{"compound": "amorphous SiO₂ with 4.1 OH/nm²", "system": "reaction O-H* + Hf(OtBu)4 → O-Hf(OtBu)3* + tBuOH (Hf(OtBu)4 = tetrakis(tert-butoxo)hafnium) at a full inhibitor layer of butylphosphonic acid (bound by BuPO3H2 + OH* → PC4H10O3* + H2O; 3.4 per nm²), less one molecule per cell,, 1.45 nm² periodic slab, gas held at 10 Pa", "method": "transition-state theory on HSE06-D3(BJ)//r2SCAN+rVV10", "remark": "not checked against measurements; from a constrained structure, not a true saddle; one patch of a glass that a learned potential made; the slab has a lower form; with estimated vibrations", "log10 of the first-order rate constant for reaction of the adsorbed species, in s⁻¹, at 250 °C": -6.6}